With DFT-HSE06, we obtain for a (010)-oriented surface of Co2 S2 Sc7 in Imm2 (13.5 Å film) a work function φ of 3.63 eV.

With DFT-HSE06, we obtain for MgScZnIn in F-43m an average DOS within approximately ±0.2 eV of the Fermi level of 0.295 states/eV per atom and a Fermi velocity averaged over the Fermi surface of 6.679 10⁵ m/s.

Calculations on Al substituting for As in Mn3As in P21/m (1 in 8) with DFT-PBEsol (remark: doubtful: it relaxed to a cell whose proportions differ from the given one's by over 8%) yield an average DOS within approximately ±0.4 eV of the Fermi level of 0.772 states/eV per atom, a degree of spin polarisation around E_F of -2.41 %, a net μ_spin per cell of 0.966 μ_B and a largest on-site spin moment of 3.050 μ_B.

Calculations on the neutral point defect Vac_Sn (next to 4 Au and 2 Cu) in Au4 Cu1 In1 Sn6 in P1 (24-atom cell) with DFT-r2SCAN yield an average DOS within approximately ±0.4 eV of the Fermi level of 0.398 states/eV per atom.

With r²SCAN+D3(BJ), we obtain for a 2D slab of Hf1 S3 Se3 Zr2 in R3 (3 layers) a direction-averaged hole mass m_h (harmonic mean) of 0.239 m0.

Calculations on the point defect Ta_Mg in chalcopyrite magnesium germanium phosphide (10% Ta) with DFT-PBEsol (remark: doubtful: the moment doesn't fit the electron count, so bands are partly filled on this k-mesh) yield a net μ_spin per cell of 0.777 μ_B and a largest on-site spin moment of 0.261 μ_B.

With AM05, we obtain for the (100) surface of Cs5AuBr4 in I4/mmm (10.2 Å film) an electron affinity of 1.10 eV.

With BEEF-vdW, we obtain for a neutral Co-on-Ge antisite (9-fold site) in La2CoGe2 in C2/m (30-atom cell) an average DOS within approximately ±0.4 eV of the Fermi level of 0.929 states/eV per atom, a degree of spin polarisation around E_F of -4.65 %, a net μ_spin per cell of 0.927 μ_B and a largest on-site spin moment of 0.923 μ_B.

Calculations on a (110)-oriented surface of Cu3 Ge1 O4 in Pmn21 (8.3 Å film) with DFT (LDA) (remark: doubtful: it includes the strain energy of another functional's geometry) yield a surface energy of 0.81 J/m^2.

Calculations on a (110)-oriented surface of Au2 Mg1 Mn1 in P4/mmm (4.5 Å film) with mBEEF yield a work function φ of 4.14 eV.

With rev-vdW-DF2, we obtain for a (10-10)-oriented surface of Al2 Cu1 Ru3 in P-3m1 (7.3 Å film) an average DOS within approximately ±0.2 eV of the Fermi level of 0.739 states/eV per atom.

With DFT-r2SCAN, we obtain for a sheet of Fe2Ga2S5 in P63/mmc (1 layer) (remark: not the ground state) a net magnetic moment μ of 0.89 μ_B/atom.

With r²SCAN+D3(BJ)-ATM, we obtain for a neutral Zn-on-Te antisite (site 5 of 6) in Cd4HgZnTe6 in Cm (36-atom cell, from the pure elements) an E_f of 2.80 eV.

With r²SCAN+D3(BJ)+SOC, we obtain for the neutral point defect Sn_Hg in Cu2 Hg1 S2 Se2 Sn1 in C2 (32-atom cell) a calculated electronic gap between occupied and empty levels of 0.000 eV.

With DFT-PBEsol, we obtain for the neutral point defect Cu_i in Cd3 Hg1 Te6 Zn2 in P3m1 (36-atom cell) a calculated electronic gap between occupied and empty levels of 0.000 eV.

With PET-OMat-S (machine-learned potential), we obtain for Zr2Pt2GaBi in I-42d a mean atomic volume of 21.7 A^3/atom.

Calculations on the neutral point defect Vac_As (site 4 of 6) in As6 Mo3 Nb1 in Cm (30-atom cell, from the pure elements) with TM (remark: doubtful: it includes the strain energy of another functional's geometry) yield an E_f of 3.39 eV.

Calculations on a (110)-oriented surface of In1 Pd2 Ti1 in Fm-3m (9.0 Å film) with DFT-PBEsol yield a work function φ of 4.31 eV.

Calculations on Ba1 Ca2 O9 Sc1 Ti2 in P-3m1 with rMS-RPBEl yield a calculated electronic band gap of 0.00 eV.

Calculations on a (10-10)-oriented surface of Ca2 Mg1 S3 in P-3m1 (10.1 Å film) with HISS yield a calculated min. direct gap of 3.281 eV.

Calculations on the point defect Zn_Ag (site 1 of 2) in Ag2 Be1 Se4 Si1 in I-4 (1 in 10) with DFT-HSE06 (remark: doubtful: it includes the strain energy of another functional's geometry) yield a substitutional energy of 1.19 eV.

With DFT-PBEsol, we obtain for the point defect Al_Ni in Nb1 Ni2 in Fd-3m (1 in 16) an average DOS within approximately ±0.4 eV of the Fermi level of 1.347 states/eV per atom.

Calculations on Ag1 Au1 Ta1 in P4/nmm with r²SCAN+SOC yield an average DOS within approximately ±0.2 eV of the Fermi level of 0.349 states/eV per atom.

With DFT-PBEsol, we obtain for a (110)-oriented surface of Co1 Ru1 Ta1 Zn1 in F-43m (16.9 Å film) an average DOS within approximately ±0.2 eV of the Fermi level of 0.449 states/eV per atom.

With DFT-HSE06, we obtain for the point defect Al_B in B2 Ga1 Rh5 Sc2 in P4/mbm (1 in 8) a substitutional energy of 0.74 eV.

Calculations on the neutral point defect Vac_In in C2 Ge1 In1 Ti4 in P-6m2 (32-atom cell) with r²SCAN+rVV10 yield an average DOS within approximately ±0.4 eV of the Fermi level of 0.485 states/eV per atom.

With vdW-DF-cx, we obtain for the neutral point defect Hf_Cd (site 3 of 3) in Cd3 Ga2 Hf1 O8 in Cm (28-atom cell) a calculated widest gap in the density of states around E_F of 0.949 eV and a calculated electronic gap between occupied and empty levels of 0.428 eV.

With DFT-r2SCAN, we obtain for ScPO4 (scandium phosphate) in Cmcm a K_0 of 103 GPa.

Calculations on the neutral point defect Va_V in ScVO4 (scandium vanadate) in P2/c (48-atom cell, from the pure elements) with DFT-r2SCAN yield an E_f of 15.78 eV.

With DFT-HSE06, we obtain for ZrGeO4 in I41/a a calculated widest gap in the density of states around E_F of 5.828 eV and a calculated electronic gap between occupied and empty levels of 5.828 eV.

With HSE12s, we obtain for a (110)-oriented surface of Ge1 Ti3 in Cmcm (10.0 Å film) (remark: doubtful: it includes the strain energy of another functional's geometry) a surface energy of 2.32 J/m^2.

Calculations on Mg1 Se1 Si1 Te3 Tl2 in Cm with DFT-HSE06 yield a calculated electronic band gap of 1.20 eV.